## aqueous cleavage of the B-O bond of [B(OH)3-OH]⁻ by H2O2 (keeping its O-O bond), explicit solvation by 3 extra waters, 1 molar etchant, dissociative channel
ωB97M-V/C-PCM//B3LYP-D4 results
remark: this method missed its lab check
maximum Gibbs energy rise from the reactants or any minimum to a later transition state at 25 °C: 45.2 kJ mol⁻¹
common logarithm of the transition-state theory (TST) rate per bond per second in 1 molar etchant at 25 °C: 4.9

## aqueous acidic Si–N hydrolysis in a silicon nitride cluster model (ring Si(NH2)2NH(SiH2NH), site Si(NH2)2-NH, acid H3O⁺), 3 extra explicit H2O, [etchant] = 1 M, associative pathway
PBE0-D3(BJ)/SMD//B3LYP-D4 results
remark: this method missed its lab check; probably overstates the barrier, as another protonated group would leave first; ωB97M-V's Si-N barriers are far below those from measured etch rates
maximum Gibbs energy rise from the reactants or any minimum to a later transition state at 25 °C: 18.8 kJ mol⁻¹
common logarithm of the transition-state theory (TST) rate per bond per second in 1 molar etchant at 25 °C: 9.5

## cleavage of the Hf–O bond of the hafnium silicate cluster model Hf(OH)3-OSi(OH)3 by HF2⁻ in water, 3 extra explicit H2O, [etchant] = 1 M, incoming ligand coordinates to the metal first
ωB97M-V/C-PCM//B3LYP-D4 results
remark: this method missed its lab check; rough, as its top isn't a saddle; the metal has fewer neighbors than in many solids, so may react far more easily than its film; the metal may hold too few waters; ωB97M-V's barriers on metals are below measured ones; forms with a further bridge, which can be much lower, were left out
maximum Gibbs energy rise from the reactants or any minimum to a later transition state at 25 °C: 80.9 kJ mol⁻¹
common logarithm of the transition-state theory (TST) rate per bond per second in 1 molar etchant at 25 °C: -1.4

## cleavage of the Ga–As bond by H3PO4 in water for the Ga(OH)2(H2O)-AsH2 cluster model of GaAs, 1 further explicit water, etchant at 1 mol/L, a path on which the metal first binds the new group
r2SCAN-D4/SMD//B3LYP-D4 results
remark: this method missed its lab check; the metal has fewer neighbors than in many solids, so may react far more easily than its film; the metal may hold too few waters; ωB97M-V's barriers on metals are below measured ones
maximum Gibbs energy rise from the reactants or any minimum to a later transition state at 25 °C: 52.8 kJ mol⁻¹
common logarithm of the transition-state theory (TST) rate per bond per second in 1 molar etchant at 25 °C: 3.5